Calculated properties

formula, space group, system, method, result
K6Cu2IBr3, C2, on the lattice of K6Au2IBr3, PET-MAD-S 1.6 (machine-learned potential), lowest optical phonon at the zone centre (negative if imaginary) 40.28 cm⁻¹
CaZrN2, "R-3m, No. 166", at 12 GPa, M06-SX, computed band gap 1.58 eV
BaGa3Al, "I4mm, No. 107", -, MS2, energy of formation -0.42 eV per atom
CsOsF6, "R-3, No. 148", -1.5% uniaxial strain along [1-100], GAM, net moment 0.38 μB per atom